α-NaSbS₂, gap: HSE06, wavelength: 589, thickness: 500 | r2SCAN+rVV10 | calculated Kane parameter Ep for the transition across the lowest direct bandgap 0.00 eV
stannite CuZn2InS4 in I-42m | r2SCAN | net magnetic moment μ 0.00 Bohr magnetons per atom
SiAsSe in P1̄, no. 2 | r2SCAN+rVV10 | shear modulus 11 GPa | E 29 GPa
Pd₃Te₂Se₆ in R3̄, no. 148 | r2SCAN | volume 23.4 Å³ per atom